reaction AlH(CH3)2* → Al(CH3)2* + H* on Al-terminated RuAl(100) precovered with 2.5 Me-amd per nm², 1.61 nm² cell, Me-amd: N,N'-dimethylacetamidinate by rev-vdW-DF2 (remark: this method missed its lab check on clean surfaces' barriers; the clean surface's cell may differ in width) => transition-state destabilization relative to the clean surface, both energies referenced to the gas (positive = less stable) 0.14 eV
surface reaction RhCl₃(ads) + Zn(ads) → RhCl₂(ads) + ZnCl(ads) on Rh(111) bearing 15.9 preadsorbed Zn per nm², A = 1.01 nm² by rev-vdW-DF2 (remark: this method missed its lab check on clean surfaces' barriers; only an estimate, as no saddle converged; a reactant or product has no intact minimum; it binds differently on the clean surface) => transition-state destabilization relative to the clean surface, both energies referenced to the gas (positive = less stable) 4.38 eV
TiF₄* dissociation to TiF₃* + F* over Al-precovered, Al-terminated Al₃Ti(110) (17.1 adatoms/nm²), A = 1.4 nm² by rev-vdW-DF2 (remark: this method missed its lab check on clean surfaces' barriers; a structure isn't fully relaxed; DFT didn't follow the whole path; it binds differently on the clean surface) => transition-state destabilization relative to the clean surface, both energies referenced to the gas (positive = less stable) 0.99 eV
reaction Cu(Me-amd)* → Cu* + Me-amd* on Al-terminated θ-CuAl2(001) precovered with 16.4 H per nm², 1.46 nm² cell, Me-amd: N,N'-dimethylacetamidinate by RPBE//rev-vdW-DF2 (remark: the saddle has no imaginary mode on a rigid slab; the surface itself rearranges; the layer rearranges into a higher form than its reference, and a lower one may exist; the search may have missed a lower arrangement of the layer; may include a further rebuilding of the surface; the clean surface was searched harder than the layer) => transition-state destabilization relative to the clean surface, both energies referenced to the gas (positive = less stable) 0.61 eV
the reaction Si3H8* → SiH3SiHSiH3* + H* on Ru/Si-terminated CsCl-type RuSi(110) precovered with 2.1 tmm per nm², 0.97 nm² cell, tmm: trimethylenemethane by RPBE//rev-vdW-DF2 (remark: the barrier may be far too high, as the path may not begin at the reactant's lowest pose; the clean surface was searched harder than the layer) => transition-state destabilization relative to the clean surface, both energies referenced to the gas (positive = less stable) 1.03 eV
surface reaction HCOOH(ads) → CHOH(ads) + O(ads) on Cp-covered Ir(211) (1.6 Cp nm⁻²), A = 1.82 nm² by rev-vdW-DF2 (remark: this method missed its lab check on clean surfaces' barriers; the clean surface's cell may differ in width) => transition-state destabilization relative to the clean surface, both energies referenced to the gas (positive = less stable) 0.03 eV
NH₃* → NH₂* + H* on EtCp-precovered Ru(101̄5) (1.8 EtCp/nm²), A = 1.69 nm² by optB88-vdW//rev-vdW-DF2 (remark: the same calculation in rev-vdW-DF2 missed its lab check on clean surfaces' barriers; the clean surface's cell may differ in width) => transition-state destabilization relative to the clean surface, both energies referenced to the gas (positive = less stable) 0.38 eV
decomposition of surface-bound N₂H₄ to surface-bound NH₂NH and H on Mo(321) with 1.2 coadsorbed C₆H₆ per nm², A = 1.67 nm² by RPBE//rev-vdW-DF2 (remark: the clean surface's cell may differ in width) => transition-state destabilization relative to the clean surface, both energies referenced to the gas (positive = less stable) -0.04 eV
splitting of surface-bound TaI₂ into adsorbed TaI and one iodine adatom on the aluminum-terminated (110) face of Al₃Ta precovered with 9.3 carbon atoms per square nanometer, A = 1.4 nm² by RPBE//rev-vdW-DF2 (remark: the layer has a lower arrangement that the search missed; the surface itself rearranges; counts from the reactant's rearranged layer; the top may be too high, as its layer is in a higher form than the reactant's; the search may have missed a lower arrangement of the layer; may include a further rebuilding of the surface) => transition-state destabilization relative to the clean surface, both energies referenced to the gas (positive = less stable) -2.00 eV
splitting of surface-bound SiH₃Cl into adsorbed SiH₂Cl and one hydrogen adatom on the silicon-terminated (101̄2) face of NbSi₂ precovered with 5.2 iodine atoms per square nanometer, A = 1.53 nm² by rev-vdW-DF2 (remark: this method missed its lab check on clean surfaces' barriers; the saddle has no imaginary mode on a rigid slab; the layer rearranges into a higher form than its reference, and a lower one may exist; getting through the layer probably has a higher barrier; it binds differently on the clean surface) => transition-state destabilization relative to the clean surface, both energies referenced to the gas (positive = less stable) 0.66 eV
the reaction Si2H6* → 2 SiH3* on Si-terminated IrSi(011) (axes b < a < c) precovered with 5.1 F per nm², 1.57 nm² cell by rev-vdW-DF2 (remark: this method missed its lab check on clean surfaces' barriers; only an estimate, as no saddle converged; the clean surface's value is doubtful; further bonds break past the saddle) => transition-state destabilization relative to the clean surface, both energies referenced to the gas (positive = less stable) -0.30 eV
reaction CoCp(CO)2* → Co(cyclo[CCHCHCHCH])(CO)2* + H* on Si-terminated CoSi2(111) precovered with 5.4 CH3 per nm², A = 1.49 nm² by rev-vdW-DF2 (remark: this method missed its lab check on clean surfaces' barriers; the surface itself rearranges; it binds differently on the clean surface) => transition-state destabilization relative to the clean surface, both energies referenced to the gas (positive = less stable) 0.28 eV
TaF₅* → TaF₄* + F* step on Si-terminated TaSi₂(101̄2) at a N(CH₃)₂ precoverage of 3.9 nm⁻², A = 1.53 nm² by rev-vdW-DF2 (remark: this method missed its lab check on clean surfaces' barriers; the layer rearranges into a higher form than its reference, and a lower one may exist; it binds differently on the clean surface) => transition-state destabilization relative to the clean surface, both energies referenced to the gas (positive = less stable) 1.11 eV
the reaction Ni(CH2CHCH2)(Cp)* → Ni(CH2CHCH2)* + (Cp)* on Al/Ni-terminated NiAl(110) precovered with 3.0 (Cp) per nm², 1.64 nm² cell by RPBE//rev-vdW-DF2 (remark: the barrier may be too high, as the path starts above the reactants' lowest state; DFT didn't follow the whole path; the clean surface's cell may differ in width; the clean surface's value is doubtful) => transition-state destabilization relative to the clean surface, both energies referenced to the gas (positive = less stable) 1.58 eV
reaction Ti(N(CH3)2)3(Cp)* → Ti(N(CH3)2)2(Cp)* + N(CH3)2* on Si-terminated C54-TiSi2(111) precovered with 17.6 Ti per nm², A = 1.82 nm² by r2SCAN+rVV10//rev-vdW-DF2 (remark: the same calculation in rev-vdW-DF2 missed its lab check on clean surfaces' barriers; the surface itself rearranges; it binds differently on the clean surface) => transition-state destabilization relative to the clean surface, both energies referenced to the gas (positive = less stable) -2.58 eV
the reaction Co(CH2CHCH2)(CO)3* → Co(CH2CHCH2)(CO)2* + CO* on Co/Si-terminated CoSi(100) precovered with 5.1 CH3 per nm², 1.56 nm² cell by rev-vdW-DF2 (remark: this method missed its lab check on clean surfaces' barriers; the clean surface's value is doubtful) => transition-state destabilization relative to the clean surface, both energies referenced to the gas (positive = less stable) 0.91 eV
reaction AlH3(N(CH3)3)* → AlH2(N(CH3)3)* + H* on Al/Rh-terminated RhAl(110) precovered with 11.9 F per nm², A = 1.01 nm² by optB88-vdW//rev-vdW-DF2 (remark: the same calculation in rev-vdW-DF2 missed its lab check on clean surfaces' barriers; the layer has a lower arrangement that the search missed; the saddle has no imaginary mode on a rigid slab; the surface itself rearranges; counts from the reactant's rearranged layer; may include a further rebuilding of the surface; the saddle is mainly another motion than the bond's breaking; the clean surface's value is doubtful) => transition-state destabilization relative to the clean surface, both energies referenced to the gas (positive = less stable) -0.98 eV
H loss from SiH₂I₂* to give SiHI₂* and H* on the Si-terminated (112) facet of tetragonal-phase MoSi₂ already carrying 5.6 I adatoms per nm², A = 1.24 nm² by r2SCAN+rVV10//rev-vdW-DF2 (remark: the same calculation in rev-vdW-DF2 missed its lab check on clean surfaces' barriers; the barrier may be far too high, as the path may not begin at the reactant's lowest pose; the surface itself rearranges; the layer rearranges into a higher form than its reference, and a lower one may exist; the search may have missed a lower arrangement of the layer; the clean surface was searched harder than the layer) => transition-state destabilization relative to the clean surface, both energies referenced to the gas (positive = less stable) 1.28 eV
splitting of surface-bound SiHI₂ into adsorbed SiI₂ and one hydrogen adatom on the silicon-terminated (110) face of Mo₃Si precovered with 5.9 oxygen atoms per square nanometer, A = 1.35 nm² by rev-vdW-DF2 (remark: this method missed its lab check on clean surfaces' barriers) => transition-state destabilization relative to the clean surface, both energies referenced to the gas (positive = less stable) 0.70 eV
Cl elimination from adsorbed RhCl(CO)₂ to adsorbed Rh(CO)₂ on Si-terminated RhSi(011) (MnP-type, lattice axes b < a < c) carrying 20.2 Rh/nm², A = 1.58 nm² by RPBE//rev-vdW-DF2 (remark: the surface itself rearranges; the clean surface's value is doubtful) => transition-state destabilization relative to the clean surface, both energies referenced to the gas (positive = less stable) -1.02 eV
Si₂H₆* → 2 SiH₃* at the Si-terminated tetragonal WSi₂(112) surface covered beforehand by 12.9 O per square nanometre, A = 1.24 nm² by r2SCAN+rVV10//rev-vdW-DF2 (remark: the same calculation in rev-vdW-DF2 missed its lab check on clean surfaces' barriers; the surface itself rearranges; may include a further rebuilding of the surface; only an estimate, as no saddle converged; it binds differently on the clean surface) => transition-state destabilization relative to the clean surface, both energies referenced to the gas (positive = less stable) 2.39 eV